According to DFT (r2SCAN), spinel Lu2MgS4 has a shear modulus of 29 GPa and a Young's modulus of 76 GPa.
At the r2SCAN+rVV10 level, tetragonal MgGa2GeN4 [I-42m, No. 121] shows a shear modulus of 100 GPa and a Young's modulus of 254 GPa.
According to r2SCAN+rVV10, tetragonal Ti4MnBi2 intermetallic [I4/mcm, No. 140] has a shear modulus of 56 GPa and a Young's modulus of 139 GPa.
According to DFT-PBEsol, trigonal LiBa2Sn6 intermetallic [P-3m1, No. 164] has a shear modulus of 19 GPa and a Young's modulus of 48 GPa.
According to DFT (r2SCAN), monoclinic Sc2GeO5 [C2/c, No. 15] has a shear modulus of 58 GPa and a Young's modulus of 151.3 GPa.
At the DFT (r2SCAN) level, hexagonal Sc3Sn intermetallic [P63/mmc, No. 194] shows a shear modulus of 42 GPa and a Young's modulus of 105 GPa.
According to DFT (r2SCAN), Ni4SnAs3 [P-6m2] has a shear modulus of 53 GPa and a Young's modulus of 141 GPa.
At the DFT (r2SCAN) level, monoclinic HgTi(AsO4)2 [C2/m, No. 12] shows a shear modulus of 34 GPa and a Young's modulus of 82 GPa.